{"formula": "Mg2Ag2In", "sg": "P4/mbm", "case": "point defect Zn_In, 1 of 6 replaced", "xc": "DFT-LDA", "remark": "doubtful: it includes the strain energy of another functional's geometry", "substitution energy [eV]": 0.50}
{"formula": "ordered In0.25Al0.75As (11-20)", "sg": "P3m1", "case": "4.1 Å slab", "xc": "DFT (PBEsol)", "theoretical band gap [eV]": 1.91}
{"formula": "ordered GaP0.125As0.875", "sg": "I-42m", "case": "point defect In_Ga (next to 3 As and 1 P), 1 of 16 replaced", "xc": "DD-r²SCANH+SOC", "theoretical widest gap near the Fermi level [eV]": 1.337, "theoretical gap between filled and empty levels [eV]": 1.337}
{"formula": "YSc2Pd4In", "sg": "R-3m", "xc": "HSE06 hybrid DFT", "density of states within about 0.2 eV of the Fermi level [states/eV per atom]": 0.413}
{"formula": "ordered Sr0.125Ca0.875", "sg": "Fm-3m", "case": "point defect K_Sr, 1 of 4 replaced", "xc": "MACE-MPA-0 (machine-learned potential)", "substitution energy [eV]": 0.56}
{"formula": "MgZrNi2", "sg": "Amm2", "xc": "HSE06 hybrid DFT", "density of states within about 0.2 eV of the Fermi level [states/eV per atom]": 0.523, "mean Fermi velocity [10⁵ m/s]": 4.076}
{"formula": "Ca2CoC2N2", "sg": "C2/c", "case": "Mn substituting for Co, 1 in 4", "xc": "r2SCAN meta-GGA", "lattice constant a [Å]": 10.93, "lattice constant b [Å]": 7.336, "lattice constant c [Å]": 4.906, "mean distance from the doped site to its 4 nearest neighbours [Å]": 1.857, "change in volume per atom [%]": 0.402}
{"formula": "Zn2ZrF8 (100)", "sg": "C2/m", "case": "9.4 Å slab", "xc": "PET-MAD-S 1.6 (machine-learned potential)", "surface energy [J/m²]": 0.35}
{"formula": "Ti2PdCu2Zn2 (10-11)", "sg": "R-3m", "case": "3.6 Å slab", "xc": "DFT (PBEsol)", "surface energy [J/m²]": 1.90}
{"formula": "Cu12AlGe3", "sg": "Im-3m", "xc": "PET-OMAD-S (machine-learned potential)", "formation energy [eV per atom]": -0.06}
{"formula": "BiSbAs2", "sg": "R3m", "xc": "DFT-LDA", "density of states within about 0.4 eV of the Fermi level [states/eV per atom]": 0.202}
{"formula": "Nb2B3 (001)", "sg": "Cmcm", "case": "7.8 Å slab", "xc": "DFT (PBEsol)", "surface energy [J/m²]": 3.41}